Calculated properties

## NH3(ads) → NH2(ads) + H(ads) on Ir(111) at a CH2CHCH2 precoverage of 1.9 nm⁻², slab cell with a surface area of 1.03 nm²
harmonic transition-state theory on optB88-vdW//rev-vdW-DF2 results
remark: the same calculation in rev-vdW-DF2 missed its lab check on clean surfaces' barriers
log10 k_fwd (s⁻¹) at 200 °C: 2.0
log10 k_fwd (s⁻¹) at 300 °C: 3.8
log10 k_fwd (s⁻¹) at 400 °C: 5.1
log10 k_b (s⁻¹ per site, unit coverages) at 300 °C: 5.9

## AbA/BcB/CaC/AcA/BaB-stacked 5-layer WSe2, stacking listed bottom to top, anions in uppercase
rev-vdW-DF2 results
remark: not checked against measurements; sensitive to the choice of valence shells
interlayer binding energy per unit area per interface: 22.64 meV Å⁻²